{"compound": "BiSbSeTe2", "system": "isolated sheet", "method": "revPBE", "remark": "doubtful", "ionisation energy [eV]": 5.2}
{"compound": "KI (potassium iodide)", "system": "isolated sheet", "method": "HSE06@PBE", "ionisation energy [eV]": 6.4}